{"compound": "ZrV6MnFe", "space_group": "Cm", "method": "HSE06", "remark": "doubtful: it includes the strain energy of another functional's geometry", "energy of mixing from ZrV6Mn2 and ZrV6Fe2 in the C2/m structure [meV/atom]": -2.434}